crystal  case  functional  calculated band gap [eV]
CdI2-type hafnium(IV) telluride  under uniaxial strain of +1.6% in the [11-20] direction  rev-vdW-DF2  0.0